First-principles data

unsupported (110) slab of rutile SnO₂ (space group P42/mnm) containing 4 cation layers, 4 adsorbed HF per face in a 2×1 cell (43 Å²)
functional: one-shot HSE06 on r²SCAN+rVV10 orbitals and geometries
remark: not checked against measurements; some molecules are loosely bound and turn easily; sensitive to the arrangement of H; the k-mesh can miss a band edge
VBM depth below the mean vacuum level of the two faces: 9.87 eV
depth of the conduction band minimum below the vacuum level, averaged over both faces: 6.51 eV
calculated VBM–CBM gap (counting any surface states): 3.35 eV

α-quartz SiO₂ (10-10) slab, vicinal silanol coverage 7.6 nm⁻², etch step (*O)2Si(OH)2 + H2O(g) → (*O)Si(OH)3 + *OH (H2O breaking the Si-O back bond, with a neighbouring group of the surface as the proton's relay; once the site has reacted with 1 H2O), cell area 1.31 nm²
functional: r²SCAN+rVV10
zero-point energy correction to the barrier relative to the adsorbed reactant: -0.10 eV
ZPE correction to the transition-state energy relative to the separated reactants: 0.00 eV
ΔE_ZPE of adsorption into the pre-reaction state: 0.11 eV
zero-point vibrational energy (ZPVE) contribution to the reaction energy from isolated reactants to product: 0.08 eV

one In adatom at the A step of Al(111), the step with a square microfacet
functional: DFT (PBEsol)
remark: the same calculation in r2SCAN+rVV10 missed its lab check on metal adatoms
Ead at the lower side of the step edge (isolated-atom reference, negative = stable): -3.029 eV

uncovered (111) face of iridium, surface Ir atom (bonded to 9 Ir, and to Ir of the adsorbate; level with the adsorbate-free surface's top heavy atom; one of 2 alike) beside intact adsorbed (1,5-cyclooctadiene)(ethylcyclopentadienyl)iridium, areal coverage of 0.63 per square nanometer
functional: PBEsol ΔSCF on r²SCAN+rVV10 geometries
remark: its lab check passed, but had no case like this; partly dissociated, with a bond stretched by over 18%
binding energy of the Ir 4f7/2 photoemission line (zero at the Fermi level, calibrated using one measured line): 60.45 eV
ΔBE(Ir 4f7/2) vs. the substrate peak: -0.36 eV

Ruddlesden-Popper Sr₅Ti₄O₁₃ with 2 La_Sr + 2 Al_Ti in a supercell of 2 formula units, lowest-energy arrangement found, stress-free, space group P-1, axes of the ideal Ruddlesden-Popper cell with a ≤ b
functional: r²SCAN+rVV10
remark: this method missed its lab check; its symmetry isn't settled
soft-mode frequency along the a axis: 145 1/cm
soft-mode frequency along the b axis: 145 1/cm
soft-mode frequency along the c axis: 177 1/cm
Δε_soft/ε_ion along a: 0.21
relative weight of the soft mode in the phonon part of the permittivity (E ∥ b): 0.38
proportion of the ionic dielectric response along c arising from the soft phonon: 0.14

pristine Cu₂O(111), surface Cu atom (bonded to 2 O; 1.1 Å below the adsorbate-free surface's top heavy atom; one of 2 alike) beside reacted AlMe3 (split into CH3Al (on O), CH3 (on O) and CH3CuO (with CuO from the slab, with no bond to the surface)), areal coverage of 0.81 per square nanometer
functional: r²SCAN ΔSCF on r²SCAN+rVV10 geometries
remark: its lab check passed, but had no case like this; another termination may be more stable; the surface is metastable, as it has a lower form; includes a rearrangement of the slab; its calibration, in a metal, may not carry over; other products may be lower; less sure for a transition metal in a compound
EB(Cu 2p3/2) (adsorbate-free surface E_vac = 0, calibrated to one experimental line): 937.53 eV

transition state for formation of V(SiHCl₂)Cl₃ and HCl from VCl₄ and SiH₂Cl₂ by homogeneous vapor-phase silylation, S = 1/2 pathway
functional: ωB97X-D3(BJ)
remark: spin-contaminated
H-Cl distance (forming bond): 1.43 Å
Mayer bond index for the forming H-Cl bond: 0.56

In-Zn-O in the amorphous phase (In:Zn at. ratio 1:2), Zn atom (bonded to 4 O; 2.54 Å from the defect) at interstitial H (charge +1; as a hydroxyl; nearest metals Zn at 2.4 Å, Zn at 2.5 Å, In at 2.7 Å, In at 2.7 Å and Zn at 3.0 Å)
functional: HSE06 on r²SCAN geometries
remark: such values missed their lab check; a learned potential made the glass
⁶⁷Zn NMR quadrupolar coupling parameter C_Q: -21.3 MHz